Relaxed structures from a DFT study of an ordered monolayer of the amine C4H11N (R-NH2 → RNH2*, R = butyl) on bare rutile SnO2(110)

They can include metastable forms, forms that only their symmetry keeps from distorting, and reference structures, such as a clean host or a free molecule. Many lattices were held, and may come from another functional. Learned potentials proposed many of the starting structures, and made any amorphous part.

A slab (8 C, 22 H, 2 N, 32 O and 16 Sn atoms), relaxed in rev-vdW-DF2 with the first 24 atoms held:
80
Lattice="5.2423 3.6658 0 -3.8451 5.4987 0 0 0 42" pbc="T T F"
O 0.697 4.582 1
O 3.318 6.415 1
Sn -0.614 3.666 2.164
Sn 2.007 5.498 2.164
O 0.594 1.937 2.285
O 3.216 3.77 2.285
O -1.823 5.394 2.286
O 0.799 7.226 2.286
Sn 2.619 1.833 2.57
Sn 5.24 3.666 2.57
O 0.697 4.582 3.616
O 3.318 6.415 3.616
O 2.619 1.833 4.556
O 5.24 3.666 4.556
Sn 0.696 4.582 5.634
Sn 3.317 6.415 5.634
O 0.139 2.589 5.745
O 2.76 4.421 5.745
O -1.367 4.743 5.744
O 1.254 6.576 5.744
Sn 1.308 0.917 5.898
Sn 3.93 2.749 5.898
O 2.619 1.833 7.166
O 5.24 3.666 7.166
O 0.72 4.551 7.752
O 3.336 6.387 7.752
Sn -0.589 3.659 9.051
O -1.77 5.333 9.134
Sn 2.007 5.473 9.056
O 0.838 7.155 9.137
O 0.568 1.971 9.232
O 3.194 3.806 9.226
Sn -1.212 7.312 9.288
Sn 1.416 9.134 9.271
O -1.949 2.792 10.356
O 0.684 4.596 10.461
O -1.161 7.235 11.344
O 1.484 9.031 11.317
Sn -1.91 2.736 12.335
O 0.105 2.547 12.541
O 2.819 4.434 12.473
Sn 0.749 4.523 12.559
Sn -2.526 6.361 12.735
O -1.32 4.643 12.78
O 1.337 6.503 12.773
Sn 0.121 8.211 12.76
O 2.575 1.874 13.997
O 5.233 3.67 14.008
H 1.398 3.207 14.732
N 1.008 4.176 14.758
H 2.82 5.268 14.894
H 0.07 4.21 15.236
H -2.373 4.857 15.432
H -1.207 5.968 15.421
C 1.945 5.035 15.525
H 1.428 5.983 15.753
N -1.519 5.13 15.943
H 3.081 3.487 16.496
C 2.453 4.349 16.79
H -1.164 2.081 17.065
H 1.245 0.929 17.272
C -1.907 5.558 17.297
H 1.598 3.942 17.362
H -0.1 6.691 17.628
C 3.256 5.311 17.666
H -2.459 4.732 17.779
H 2.606 6.156 17.958
C -0.692 5.91 18.147
H -0.04 5.02 18.22
H 4.475 3.799 18.65
C 3.822 4.644 18.917
H -0.824 1.684 19.518
H 2.205 1.832 19.471
C -1.056 6.395 19.549
H 3.015 4.254 19.56
H -1.726 5.657 20.028
H 0.861 7.349 19.978
C 0.172 6.618 20.432
H 0.732 5.678 20.57
H -0.104 6.994 21.429

A slab (8 C, 22 H, 2 N, 32 O and 16 Sn atoms), relaxed in rev-vdW-DF2 with the first 24 atoms held:
80
Lattice="5.2423 3.6658 0 -3.8451 5.4987 0 0 0 42" pbc="T T F"
O 0.697 4.582 1
O 3.318 6.415 1
Sn -0.614 3.666 2.164
Sn 2.007 5.498 2.164
O 0.594 1.937 2.285
O 3.216 3.77 2.285
O -1.823 5.394 2.286
O 0.799 7.226 2.286
Sn 2.619 1.833 2.57
Sn 5.24 3.666 2.57
O 0.697 4.582 3.616
O 3.318 6.415 3.616
O 2.619 1.833 4.556
O 5.24 3.666 4.556
Sn 0.696 4.582 5.634
Sn 3.317 6.415 5.634
O 0.139 2.589 5.745
O 2.76 4.421 5.745
O -1.367 4.743 5.744
O 1.254 6.576 5.744
Sn 1.308 0.917 5.898
Sn 3.93 2.749 5.898
O 2.619 1.833 7.166
O 5.24 3.666 7.166
O 0.698 4.581 7.756
O 3.321 6.411 7.756
Sn -0.611 3.663 9.062
Sn 2.01 5.496 9.062
O 0.566 1.987 9.18
O 3.179 3.815 9.181
O -1.789 5.338 9.176
O 0.84 7.176 9.176
Sn 5.24 3.666 9.273
Sn -1.221 7.324 9.273
O -1.91 2.731 10.419
O 0.689 4.596 10.419
O 5.232 3.676 11.32
O -1.211 7.308 11.319
Sn -1.887 2.712 12.46
Sn 0.683 4.617 12.46
O 0.158 2.637 12.634
O 2.716 4.423 12.631
O -1.372 4.687 12.635
O 1.315 6.564 12.637
Sn -2.533 6.407 12.725
Sn 0.088 8.241 12.725
O 5.16 3.78 13.989
O -1.137 7.204 13.989
H -0.519 4.352 14.741
H 2.69 5.339 14.742
N 0.468 4.617 14.808
N 3.283 6.171 14.807
H -1.048 2.129 15.112
H 0.432 5.601 15.115
H 1.381 2.753 15.162
H 1.857 7.68 15.162
C 1.206 3.695 15.71
C 2.677 7.185 15.71
H 2.222 4.091 15.871
H -1.838 4.329 15.876
H -0.32 2.8 16.975
H 1.303 6.064 16.968
C 0.582 3.426 17.078
C 2.203 6.692 17.076
H 1.942 1.794 17.462
H 1.136 8.527 17.456
H 0.251 4.363 17.567
H 2.967 6.057 17.566
C 1.572 2.694 17.989
C 1.856 7.874 17.985
H -2.479 4.82 18.146
H 2.456 3.337 18.155
H 0.088 1.636 19.187
H 0.363 6.837 19.188
C 0.953 2.304 19.331
C 1.281 7.431 19.329
H 0.6 3.195 19.876
H 2.003 6.806 19.88
H 1.675 1.781 19.978
H 1.028 8.291 19.969

A slab (8 C, 22 H, 2 N, 32 O and 16 Sn atoms), relaxed in rev-vdW-DF2 with the first 24 atoms held:
80
Lattice="-6.4663 3.6658 0 -5.2423 -3.6658 0 0 0 42" pbc="T T F"
O -7.167 -0.917 1
O -4.546 0.916 1
Sn -5.856 0 2.164
Sn -3.235 1.833 2.164
O -4.648 -1.729 2.285
O -9.686 -0.105 2.286
O -2.027 0.104 2.285
O -7.065 1.728 2.286
Sn -2.623 -1.833 2.57
Sn -0.002 0 2.57
O -7.167 -0.917 3.616
O -4.546 0.916 3.616
O -2.624 -1.833 4.556
O -0.003 0 4.556
Sn -7.167 -0.917 5.634
Sn -4.546 0.916 5.634
O -5.103 -1.077 5.745
O -9.231 -0.756 5.744
O -2.482 0.756 5.745
O -6.61 1.077 5.744
Sn -3.934 -2.749 5.898
Sn -1.313 -0.916 5.898
O -2.623 -1.833 7.166
O -0.002 0 7.166
O -7.147 -0.943 7.754
O -4.528 0.89 7.756
O -9.644 -0.169 9.141
Sn -5.833 -0.006 9.058
O -7.017 1.665 9.138
Sn -3.238 1.811 9.052
O -4.672 -1.691 9.227
O -2.053 0.141 9.225
Sn -9.073 1.811 9.281
Sn -6.454 3.645 9.281
O -7.196 -0.881 10.357
O -4.553 0.934 10.468
O -9.015 1.745 11.335
O -6.391 3.556 11.331
Sn -7.154 -0.942 12.335
O -5.136 -1.116 12.495
O -2.436 0.777 12.563
Sn -4.517 0.866 12.568
Sn -10.37 0.889 12.737
O -9.143 -0.815 12.779
O -6.586 0.971 12.766
Sn -7.738 2.719 12.764
O -2.67 -1.749 14.006
O -11.681 -0.007 14.006
H -3.533 -0.177 14.775
N -4.3 0.532 14.764
H -5.764 -0.957 15.104
H -4.016 1.442 15.218
H -10.407 -0.35 15.388
H -6.286 0.727 15.423
C -5.454 0.012 15.538
H -8.909 0.217 15.65
N -9.577 -0.482 15.995
H -5.563 -3.423 16.943
C -5.101 -0.163 17.014
H -4.326 -0.945 17.117
H -6.472 2.212 17.286
C -9.965 -0.189 17.388
H -4.648 0.775 17.38
H -7.165 0.14 17.579
C -6.213 3.236 17.61
H -6.648 -1.54 17.656
H -9.729 0.858 17.665
C -6.32 -0.508 17.873
H -9.383 -0.827 18.085
H -2.286 0.131 18.632
H -8.375 2.117 19.074
C -6.642 3.441 19.061
C -1.661 -0.496 19.29
H -5.177 -2.86 19.367
C -6.052 -0.328 19.367
H -5.887 0.733 19.605
H -5.149 -0.873 19.686
H -6.04 2.789 19.72
H -6.895 -0.684 19.98
H -1.958 -0.29 20.331

A slab (8 C, 22 H, 2 N, 48 O and 24 Sn atoms), relaxed in rev-vdW-DF2 with the first 36 atoms held:
104
Lattice="-9.0874 1.8329 0 1.2239 -7.3316 0 0 0 42" pbc="T T F"
O -0.701 -4.583 1
O -7.167 -0.917 1
O -4.546 0.916 1
Sn -2.011 -5.499 2.164
Sn 0.61 -3.666 2.164
Sn -5.856 0 2.164
O -5.841 -5.604 2.286
O -3.22 -3.771 2.286
O -7.269 -3.562 2.285
O -0.599 -1.938 2.286
O -4.648 -1.729 2.285
O -2.027 0.104 2.285
Sn -5.245 -3.666 2.57
Sn -2.623 -1.833 2.57
Sn -0.002 0 2.57
O -0.701 -4.583 3.616
O -7.167 -0.917 3.616
O -4.546 0.916 3.616
O -5.245 -3.666 4.556
O -2.624 -1.833 4.556
O -0.003 0 4.556
Sn -0.701 -4.582 5.634
Sn -7.167 -0.917 5.634
Sn -4.546 0.916 5.634
O -1.258 -6.576 5.745
O -2.765 -4.422 5.744
O -7.725 -2.91 5.745
O -0.144 -2.589 5.744
O -5.103 -1.077 5.745
O -6.61 1.077 5.744
Sn -6.555 -4.582 5.898
Sn -3.934 -2.749 5.898
Sn -1.313 -0.916 5.898
O -5.245 -3.666 7.166
O -2.623 -1.833 7.166
O -0.002 0 7.166
O -3.348 -6.382 7.733
O -0.698 -4.53 7.765
O -7.219 -0.9 7.766
Sn -2.006 -5.471 9.015
Sn -5.888 0.003 9.024
Sn 0.599 -3.648 9.136
O -7.317 -3.495 9.139
O -4.697 -1.664 9.108
O -2.071 0.171 9.121
O -5.818 -5.638 9.227
O -3.195 -3.806 9.225
Sn 1.204 -7.306 9.279
Sn -5.263 -3.639 9.276
O -0.579 -1.969 9.253
Sn -2.646 -1.807 9.273
O -4.511 0.869 10.317
O -0.703 -4.628 10.456
O -7.126 -0.933 10.465
O 1.135 -7.198 11.33
O -5.333 -3.525 11.32
O -2.727 -1.716 11.325
Sn -3.341 -6.395 12.287
Sn -0.747 -4.538 12.524
O -2.821 -4.444 12.487
O -0.154 -2.568 12.479
Sn -7.184 -0.854 12.548
O -6.579 1.129 12.469
Sn -6.579 -4.522 12.738
Sn -1.347 -0.884 12.715
O -1.358 -6.518 12.795
O -7.794 -2.82 12.826
Sn -3.969 -2.717 12.755
O -5.124 -0.96 12.787
O -5.236 -3.681 13.999
O -2.547 -1.929 13.994
O -9.055 1.769 13.981
H -8.19 0.39 14.616
N -1.194 -4.312 14.759
H -1.471 -3.304 14.806
N -7.445 -0.351 14.759
H -2.084 -4.814 14.865
H -6.014 1.144 15.125
H -7.861 -1.161 15.23
H -4.631 -0.939 15.226
H 0.76 -4.904 15.295
H -0.883 -6.82 15.481
C -6.407 0.253 15.646
C -0.224 -4.797 15.781
H -6.306 -2.599 15.935
C -5.294 -0.699 16.075
C -0.621 -6.163 16.33
H -3.921 -3.069 16.425
H -7.671 -4.971 16.48
H -6.931 0.635 16.544
H -0.143 -4.058 16.599
H -1.293 -1.512 16.595
C -5.785 -2.004 16.704
H -4.672 -0.151 16.808
H -1.524 -6.061 16.963
C 0.515 -6.819 17.117
C -4.635 -2.857 17.238
H -6.506 -1.784 17.517
C -1.037 -0.931 17.498
H -5.001 -3.819 17.63
H 0.745 -6.228 18.023
H -4.093 -2.342 18.048
H -0.189 -1.42 18.005
H -1.904 -0.984 18.177

A slab (8 C, 22 H, 2 N, 48 O and 24 Sn atoms), relaxed in rev-vdW-DF2 with the first 36 atoms held:
104
Lattice="7.8635 5.4987 0 -3.8451 5.4987 0 0 0 42" pbc="T T F"
O 0.697 4.582 1
O 3.318 6.415 1
O 5.939 8.248 1
Sn -0.614 3.666 2.164
Sn 2.007 5.498 2.164
Sn 4.628 7.331 2.164
O 0.594 1.937 2.285
O 3.216 3.77 2.285
O -1.823 5.394 2.286
O 5.837 5.603 2.285
O 0.799 7.226 2.286
O 3.42 9.059 2.286
Sn 2.619 1.833 2.57
Sn 5.24 3.666 2.57
Sn 7.861 5.499 2.57
O 0.697 4.582 3.616
O 3.318 6.415 3.616
O 5.939 8.248 3.616
O 2.619 1.833 4.556
O 5.24 3.666 4.556
O 7.861 5.499 4.556
Sn 0.696 4.582 5.634
Sn 3.317 6.415 5.634
Sn 5.939 8.248 5.634
O 0.139 2.589 5.745
O 2.76 4.421 5.745
O -1.367 4.743 5.744
O 5.381 6.254 5.745
O 1.254 6.576 5.744
O 3.875 8.409 5.744
Sn 1.308 0.917 5.898
Sn 3.929 2.749 5.898
Sn 6.551 4.582 5.898
O 2.619 1.833 7.166
O 5.24 3.666 7.166
O 7.861 5.499 7.166
O -1.946 2.784 7.734
O 0.7 4.632 7.765
O 3.27 6.429 7.763
Sn -0.606 3.693 9.023
Sn 4.602 7.336 9.017
O 0.555 2.005 9.114
Sn 1.998 5.512 9.128
O 5.788 5.666 9.11
O 3.172 3.833 9.155
O -1.798 5.355 9.228
O 0.824 7.194 9.246
O 3.448 9.024 9.227
Sn 2.603 1.853 9.282
Sn 5.227 3.691 9.28
Sn 7.842 5.527 9.271
O 5.977 8.193 10.319
O 0.701 4.54 10.459
O 3.362 6.397 10.453
O 2.523 1.936 11.335
O 5.169 3.797 11.333
O 7.756 5.638 11.316
Sn -1.925 2.759 12.29
Sn 0.653 4.628 12.535
O -1.421 4.716 12.48
Sn 3.295 6.474 12.521
O 1.245 6.598 12.478
O 3.922 8.452 12.475
Sn 1.26 0.933 12.748
Sn 3.897 2.79 12.718
O 0.06 2.654 12.775
O 2.707 4.508 12.819
Sn 6.535 4.62 12.754
O 5.355 6.362 12.798
O -1.188 7.258 13.985
O 1.441 9.076 13.989
O 4.035 10.953 14.014
H -0.372 5.857 14.635
N 0.276 5.027 14.74
N 3.242 6.988 14.759
H 2.392 7.597 14.806
H 4.019 7.653 14.855
H -0.824 3.238 15.012
H 1.143 5.386 15.152
H 3.083 4.964 15.342
H 5.483 5.78 15.45
H 1.668 3.003 15.591
C -0.26 3.956 15.629
C 3.366 5.927 15.798
H 0.089 1.24 16.201
C 0.881 3.235 16.334
H -0.967 4.402 16.35
C 4.796 5.797 16.313
H 4.627 3.671 16.49
H 2.673 6.143 16.633
H 3.241 9.771 16.581
H 5.056 6.682 16.927
C 0.462 1.92 16.988
H -1.361 6.635 17.023
H 1.323 3.91 17.094
C 4.99 4.506 17.114
C 2.608 9.76 17.486
C 1.637 1.269 17.718
H -0.373 2.092 17.695
H 4.364 4.527 18.026
H 2.736 8.789 17.992
H -2.476 5.781 18.126
H 6.832 5.041 18.165
H 1.988 1.896 18.554

A slab (8 C, 22 H, 2 N, 48 O and 24 Sn atoms), relaxed in rev-vdW-DF2 with the first 36 atoms held:
104
Lattice="-9.0874 1.8329 0 1.2239 -7.3316 0 0 0 42" pbc="T T F"
O -0.701 -4.583 1
O -7.167 -0.917 1
O -4.546 0.916 1
Sn -2.011 -5.499 2.164
Sn 0.61 -3.666 2.164
Sn -5.856 0 2.164
O -5.841 -5.604 2.286
O -3.22 -3.771 2.286
O -7.269 -3.562 2.285
O -0.599 -1.938 2.286
O -4.648 -1.729 2.285
O -2.027 0.104 2.285
Sn -5.245 -3.666 2.57
Sn -2.623 -1.833 2.57
Sn -0.002 0 2.57
O -0.701 -4.583 3.616
O -7.167 -0.917 3.616
O -4.546 0.916 3.616
O -5.245 -3.666 4.556
O -2.624 -1.833 4.556
O -0.003 0 4.556
Sn -0.701 -4.582 5.634
Sn -7.167 -0.917 5.634
Sn -4.546 0.916 5.634
O -1.258 -6.576 5.745
O -2.765 -4.422 5.744
O -7.725 -2.91 5.745
O -0.144 -2.589 5.744
O -5.103 -1.077 5.745
O -6.61 1.077 5.744
Sn -6.555 -4.582 5.898
Sn -3.934 -2.749 5.898
Sn -1.313 -0.916 5.898
O -5.245 -3.666 7.166
O -2.623 -1.833 7.166
O -0.002 0 7.166
O -7.145 -0.953 7.734
O -0.702 -4.635 7.765
O -4.494 0.9 7.764
Sn 0.603 -3.696 9.022
Sn -5.828 -0.006 9.015
O -5.792 -5.669 9.109
Sn -1.998 -5.516 9.133
O -3.171 -3.838 9.138
O -0.556 -2.005 9.121
O -7.293 -3.527 9.229
O -4.672 -1.694 9.226
Sn -5.225 -3.693 9.275
Sn -2.606 -1.86 9.282
O -2.047 0.136 9.254
Sn -9.068 1.806 9.275
O -7.202 -0.867 10.318
O -3.365 -6.402 10.454
O -0.701 -4.539 10.461
O -5.146 -3.808 11.319
O -2.539 -1.965 11.334
O -8.983 1.708 11.328
Sn -7.155 -0.943 12.288
O -1.242 -6.6 12.47
Sn -0.651 -4.629 12.539
O -7.667 -2.895 12.481
O -5.138 -1.133 12.478
Sn -4.52 0.853 12.521
Sn -6.505 -4.618 12.744
Sn -3.904 -2.806 12.747
Sn -1.279 -0.949 12.725
O -2.698 -4.516 12.814
O -0.054 -2.651 12.787
O -6.586 0.95 12.8
O 1.182 -7.253 13.994
O -5.241 -3.664 14.002
O -2.674 -1.739 13.987
H 0.366 -5.873 14.634
N -0.275 -5.035 14.744
N -4.459 0.348 14.749
H -3.625 -0.285 14.786
H -5.255 -0.292 14.855
H -8.166 -1.484 15.038
H -1.145 -5.384 15.156
H -3.093 -4.948 15.301
H -1.59 -2.915 15.487
H -5.451 -5.786 15.59
C 0.276 -3.98 15.638
C -3.315 -5.914 15.784
H 0.123 -1.261 16.15
C -0.851 -3.173 16.269
C -4.704 -5.817 16.402
H -8.172 -2.618 16.404
H -2.563 -6.108 16.571
H -4.651 -3.686 16.585
H -2.29 -0.875 16.695
C -0.382 -1.873 16.918
H -1.371 -3.801 17.02
H -6.13 0.613 17.014
H -7.007 -4.456 17.075
C -4.847 -4.549 17.245
C -1.559 -1.084 17.494
H -8.728 -0.25 17.712
C -6.237 -4.415 17.863
H -1.235 -0.126 17.931
H -4.078 -4.536 18.041
H -2.082 -1.654 18.28
H -6.347 -3.463 18.404
H -6.446 -5.232 18.573

A slab (4 C, 11 H, 1 N, 32 O and 16 Sn atoms), relaxed in rev-vdW-DF2 with the first 24 atoms held:
64
Lattice="-6.4663 3.6658 0 -5.2423 -3.6658 0 0 0 42" pbc="T T F"
O -7.167 -0.917 1
O -4.546 0.916 1
Sn -5.856 0 2.164
Sn -3.235 1.833 2.164
O -4.648 -1.729 2.285
O -9.686 -0.105 2.286
O -2.027 0.104 2.285
O -7.065 1.728 2.286
Sn -2.623 -1.833 2.57
Sn -0.002 0 2.57
O -7.167 -0.917 3.616
O -4.546 0.916 3.616
O -2.624 -1.833 4.556
O -0.003 0 4.556
Sn -7.167 -0.917 5.634
Sn -4.546 0.916 5.634
O -5.103 -1.077 5.745
O -9.231 -0.756 5.744
O -2.482 0.756 5.745
O -6.61 1.077 5.744
Sn -3.934 -2.749 5.898
Sn -1.313 -0.916 5.898
O -2.623 -1.833 7.166
O -0.002 0 7.166
O -7.19 -0.884 7.754
O -4.57 0.952 7.752
Sn -8.477 -1.807 9.055
O -4.696 -1.661 9.121
Sn -5.881 0.009 9.052
O -2.071 0.174 9.124
O -9.659 -0.137 9.234
O -7.042 1.695 9.235
Sn -5.261 -3.638 9.279
Sn -2.643 -1.804 9.283
O -4.514 0.868 10.357
O -7.147 -0.939 10.465
O -5.333 -3.526 11.323
O -2.711 -1.709 11.336
Sn -4.565 0.945 12.335
O -9.274 -0.767 12.492
O -6.582 1.11 12.514
Sn -7.201 -0.874 12.563
Sn -1.331 -0.868 12.744
Sn -3.965 -2.71 12.764
O -5.133 -0.959 12.838
O -2.576 0.822 12.8
O -9.014 1.746 13.992
O -6.462 3.655 13.994
H -8.033 0.477 14.645
N -7.495 -0.43 14.76
H -3.835 1.878 15.042
H -6.581 -0.219 15.179
H -6.691 -2.835 15.444
C -8.256 -1.358 15.642
H -3.533 -0.404 15.963
C -7.376 -2.455 16.223
H -8.74 -0.764 16.439
H -7.809 2.26 16.644
C -2.948 0.045 16.788
H -6.737 -2.023 17.018
C -2.058 -1.037 17.397
H -3.668 0.413 17.544
H -9.119 1.774 17.756
H -1.479 -0.647 18.251

A slab (4 C, 11 H, 1 N, 32 O and 16 Sn atoms), relaxed in rev-vdW-DF2 with the first 24 atoms held:
64
Lattice="5.2423 3.6658 0 -3.8451 5.4987 0 0 0 42" pbc="T T F"
O 0.697 4.582 1
O 3.318 6.415 1
Sn -0.614 3.666 2.164
Sn 2.007 5.498 2.164
O 0.594 1.937 2.285
O 3.216 3.77 2.285
O -1.823 5.394 2.286
O 0.799 7.226 2.286
Sn 2.619 1.833 2.57
Sn 5.24 3.666 2.57
O 0.697 4.582 3.616
O 3.318 6.415 3.616
O 2.619 1.833 4.556
O 5.24 3.666 4.556
Sn 0.696 4.582 5.634
Sn 3.317 6.415 5.634
O 0.139 2.589 5.745
O 2.76 4.421 5.745
O -1.367 4.743 5.744
O 1.254 6.576 5.744
Sn 1.308 0.917 5.898
Sn 3.93 2.749 5.898
O 2.619 1.833 7.166
O 5.24 3.666 7.166
O 0.677 4.614 7.751
O 3.292 6.448 7.751
Sn -0.635 3.67 9.047
O 0.545 1.996 9.121
O 3.178 3.838 9.129
Sn 2.01 5.52 9.055
O -1.794 5.356 9.232
O 0.824 7.188 9.235
Sn -0.014 0.019 9.289
Sn 2.6 1.859 9.272
O 0.73 4.526 10.357
O -1.9 2.723 10.459
O -0.07 0.112 11.344
O 2.52 1.968 11.316
Sn 0.688 4.588 12.336
O -1.33 4.767 12.521
O 1.215 6.55 12.47
Sn 3.281 6.456 12.552
Sn 3.904 2.771 12.744
Sn 1.303 0.963 12.763
O 0.1 2.688 12.84
O 2.683 4.484 12.792
O -3.788 5.422 13.991
O -1.174 7.283 13.998
H -2.741 4.151 14.656
N 2.973 6.877 14.762
H 1.226 5.735 14.979
H -1.357 3.344 15.217
H 3.408 4.304 15.351
C 2.097 6.01 15.6
H 1.133 3.441 15.873
C 2.801 4.776 16.142
H 1.688 6.621 16.424
H -0.811 7.495 16.476
C 1.802 3.758 16.698
H 3.508 5.078 16.939
C 2.482 2.517 17.273
H 1.167 4.239 17.466
H 1.743 1.814 17.689
H 3.184 2.786 18.08

A slab (4 C, 11 H, 1 N, 32 O and 16 Sn atoms), relaxed in rev-vdW-DF2 with the first 24 atoms held:
64
Lattice="-6.4663 3.6658 0 -5.2423 -3.6658 0 0 0 42" pbc="T T F"
O -7.167 -0.917 1
O -4.546 0.916 1
Sn -5.856 0 2.164
Sn -3.235 1.833 2.164
O -4.648 -1.729 2.285
O -9.686 -0.105 2.286
O -2.027 0.104 2.285
O -7.065 1.728 2.286
Sn -2.623 -1.833 2.57
Sn -0.002 0 2.57
O -7.167 -0.917 3.616
O -4.546 0.916 3.616
O -2.624 -1.833 4.556
O -0.003 0 4.556
Sn -7.167 -0.917 5.634
Sn -4.546 0.916 5.634
O -5.103 -1.077 5.745
O -9.231 -0.756 5.744
O -2.482 0.756 5.745
O -6.61 1.077 5.744
Sn -3.934 -2.749 5.898
Sn -1.313 -0.916 5.898
O -2.623 -1.833 7.166
O -0.002 0 7.166
O -7.144 -0.947 7.754
O -4.522 0.882 7.752
Sn -8.452 -1.842 9.051
O -9.637 -0.172 9.122
Sn -5.856 -0.026 9.056
O -7.02 1.659 9.129
O -4.675 -1.695 9.231
O -2.048 0.139 9.237
Sn -9.073 1.806 9.278
Sn -6.448 3.638 9.283
O -4.571 0.961 10.355
O -7.185 -0.895 10.466
O -9.009 1.696 11.322
O -6.383 3.547 11.336
Sn -4.521 0.891 12.333
O -5.056 -1.062 12.507
O -2.506 0.728 12.518
Sn -7.129 -0.951 12.564
Sn -7.767 2.698 12.736
O -9.2 -0.874 12.845
Sn -10.376 0.873 12.769
O -6.512 1.016 12.774
O -5.334 -3.583 13.994
O -9.089 1.828 13.99
H -6.42 -2.343 14.647
N -6.859 -1.39 14.772
H -7.793 -1.496 15.187
H -4.978 -0.574 15.213
H -6.501 1.422 15.244
C -5.966 -0.634 15.7
H -8.617 0.378 16.042
C -6.482 0.74 16.109
H -1.826 -0.853 16.378
H -5.826 -1.264 16.6
C -7.863 0.727 16.77
H -5.744 1.161 16.818
C -8.278 2.123 17.237
H -7.864 0.024 17.625
H -2.819 -1.552 17.684
H -7.575 2.517 17.99
